We ran r2SCAN on MoNb3S7Se (P3m1) (remark: doubtful) and found that its electronic density of states near the Fermi level (within about 0.4 eV) is 0.519 states/eV per atom.